First-principles data

crystal; space group; case; method; remark; result; observed
BaSb₂O₆ (barium antimonate); C2/c, #15; -; rSCAN; doubtful: it includes the strain energy of another functional's geometry; energy of formation -2.11 eV/atom; -
Cs2Ag2HfS4; C222; -; DFT (PBEsol); -; calculated band gap 2.11 eV; -
Hf₄NbGa₃; I4/mmm, #139; -; MACE-MPA-0 (machine-learned potential); -; bulk modulus 141 GPa; -
WMoN₂; R3̄m, #166; -; DFT (PBEsol); -; energy of formation -0.10 eV/atom; -
RhSbS; Pmn21; +0.75% uniaxial strain along [100]; r2SCAN meta-GGA; -; volume 19.3 Å³/atom; -
SrAuAs; P6₃/mmc, #194; -; r2SCAN meta-GGA; -; "density 8.020 g/cm³; mean distance to the nearest neighbour 2.846 Å; lattice constant a 4.487 Å; lattice constant c 8.537 Å; mean distance from the As site to its 3 nearest neighbours 2.591 Å"; -
Li₃SbO₄ (lithium orthoantimonate); I4/mmm, #139; -; DFT-LDA; -; mean electron mass 0.60 m_e; -
SiTe (silicon monotelluride); C2, #5; -0.5% uniaxial strain along [100]; r2SCAN+D3(BJ); -; "energy relative to the unstrained cell 0.052 meV/atom; uniaxial stress, positive in tension -0.110 GPa"; -
PtPdSi2; P21/m; -3% biaxial strain in the (100) plane; DFT (PBEsol); -; volume 14.3 Å³/atom; -
InB₅P₃As₃; Cm, #8; -; SevenNet-0 (machine-learned potential); -; bulk modulus 117 GPa; -
Ca3Sc4O9; R3; -; vdW-DF-C09; -; calculated band gap 4.03 eV; -
Cu₂MnSbS₄; Fmm2, #42; spins parallel; WC; -; net moment 0.50 μB/atom; -
MnSn₂ (manganese distannide); P4/mmm, #123; -; r2SCAN meta-GGA; not the ground state; "density of states within about 0.2 eV of the Fermi level 0.504 states/eV per atom; mean Fermi velocity 7.256 10⁵ m/s; spin polarisation near the Fermi level -17.86 %; largest spin moment on one atom 3.859 μB"; MnSn2 (I4/mcm): ordered moment 2.33 μB (for Mn)
CsPbCO₃H; P6̄m2, #187; at 3 GPa; GLLB-SC; -; calculated smallest direct gap 2.690 eV; -
Ti₃Ru₂In₃; P6̄2m, #189; -; SevenNet-0 (machine-learned potential); without LO-TO splitting; top optical phonon 216 cm-1; -
Zr₄N; Cmce, #64; -; MACE-MPA-0 (machine-learned potential); -; bulk modulus 114 GPa; -
Zr₂PtS₆; P3̄1m, #162; +2% biaxial strain in the (0001) plane; rev-vdW-DF2; -; "median energy of the optical transitions 3.011 eV; energy relative to the unstrained cell 6.160 meV/atom; mean in-plane stress, positive in tension 2.312 GPa"; -
Hf4InGa; Cmmm; -1.2% uniaxial strain along [010]; DFT (PBEsol); -; volume 20.3 Å³/atom; -
Na₂Zn₂BiAs; P4̄m2, #115; -; MS1; -; energy of formation -0.16 eV/atom; -
MgCdRh₈Zn₄Si₂; I4/mmm, #139; -; optPBE-vdW; -; density of states within about 0.4 eV of the Fermi level 0.373 states/eV per atom; -
Zn₃PbHg₂S₆; P1, #1; -; DFT (PBEsol); -; energy of formation -0.50 eV/atom; -
SrNiSb₂O₆; R3, #146; -; DFT (PBEsol); -; calculated band gap 1.28 eV; -
AgZn₂GaO₄; I4̄2m, #121; at 4 GPa; HSEsol; -; calculated smallest direct gap 1.821 eV; -
La₂S₂HF; Pmmn, #59; -; r2SCAN meta-GGA; -; calculated band gap 2.64 eV; -
SrNi2Ga5; Immm; -; DFT (PBEsol); -; lowest optical phonon at the zone centre (negative if imaginary) 57.33 cm⁻¹; -
Ag₂ZnSiSe₂Te₂; C2, #5; -; HSE06 hybrid DFT; doubtful; hole mass (harmonic mean over directions) 0.317 m_e; -
ScCa₂TaO₆; Fm3̄m, #225; on the lattice of ScPb2TaO6; HSE06 hybrid DFT; -; calculated band gap 4.67 eV; -
NbCr₃Al₂C₂; P3m1, #156; -2% biaxial strain in the (0001) plane; r2SCAN meta-GGA; -; volume 11.5 Å³/atom; -
BaLa₅Te₈; I4̄, #82; -; DFT-LDA; -; calculated band gap 0.00 eV; -
TiSi (titanium monosilicide); P4/mmm, #123; -; r2SCAN meta-GGA; doubtful; mean Fermi velocity 5.044 10⁵ m/s; -
HfZrO4; I41/a; -1% biaxial strain in the (001) plane; DFT (PBEsol); -; "energy relative to the unstrained cell 4.401 meV/atom; mean in-plane stress, positive in tension -6.113 GPa"; -
Pd₃Cu₃Sn₂; Pmmm, #47; -; DFT (PBEsol); without LO-TO splitting; top optical phonon 206 cm-1; -